DFT results

We ran r2SCAN meta-GGA on Mg2Ni3Ga4 (space group Fmmm, No. 69) and found that its nearest neighbours (Ni–Ga) is 2.41 Å and its nearest neighbours (Mg–Mg) is 2.79 Å.
When Sr2MgNiSn6 (space group P-3m1, No. 164) is calculated with r2SCAN meta-GGA, the nearest neighbours (Ni–Sn) is 2.61 Å, the nearest neighbours (Mg–Sn) is 2.99 Å and the nearest neighbours (Sr–Sn) is 3.57 Å.
We ran r²SCAN+rVV10 on K3La2CeS6 (space group C2/m, No. 12) and found that its nearest neighbours (Ce–S) is 2.88 Å, its nearest neighbours (La–S) is 2.90 Å and its nearest neighbours (K–S) is 3.22 Å.
When Dy3CoGaSe7 (space group P63) is calculated with r2SCAN meta-GGA, the nearest neighbours (Ga–Se) is 2.38 Å, the nearest neighbours (Co–Se) is 2.58 Å and the nearest neighbours (Dy–Se) is 2.87 Å.
We ran r2SCAN meta-GGA on Mo2Ni8Pd (space group C2/m, No. 12) and found that its nearest neighbours (Ni–Ni) is 2.49 Å, its nearest neighbours (Mo–Ni) is 2.50 Å and its nearest neighbours (Ni–Pd) is 2.56 Å.
When Mn2Sb2O7 (space group P3121) is calculated with r²SCAN+U, the nearest neighbours (Sb–O) is 1.94 Å and the nearest neighbours (Mn–O) is 1.96 Å.
We ran r²SCAN+rVV10 on La3P2Se (space group Immm) and found that its nearest neighbours (La–P) is 2.97 Å and its nearest neighbours (La–Se) is 3.03 Å.
We ran r²SCAN+rVV10 on PtRu2(NH3)10Cl10 (space group C2/m, No. 12) and found that its nearest neighbours (N–H) is 1.02 Å, its nearest neighbours (Ru–N) is 2.10 Å, its nearest neighbours (H–Cl) is 2.15 Å, its nearest neighbours (Pt–Cl) is 2.32 Å and its nearest neighbours (Ru–Cl) is 2.34 Å.
We ran r2SCAN meta-GGA on Y3ZnGa2 (space group P4/mmm, No. 123) and found that its nearest neighbours (Y–Ga) is 3.07 Å and its nearest neighbours (Y–Zn) is 3.07 Å.
We ran r2SCAN meta-GGA on Ba3Mg2Au4 (space group C2/m, No. 12) and found that its nearest neighbours (Mg–Au) is 2.74 Å and its nearest neighbours (Ba–Au) is 3.29 Å.
We ran r2SCAN meta-GGA on V2W5Mo5 (space group C2/m, No. 12) and found that its nearest neighbours (V–Mo) is 2.67 Å, its nearest neighbours (V–W) is 2.68 Å, its nearest neighbours (Mo–Mo) is 2.70 Å, its nearest neighbours (W–Mo) is 2.70 Å and its nearest neighbours (W–W) is 2.72 Å.
When BaPd2Si (space group Pnma, No. 62) is calculated with r2SCAN meta-GGA, the nearest neighbours (Pd–Si) is 2.35 Å and the nearest neighbours (Ba–Pd) is 3.26 Å.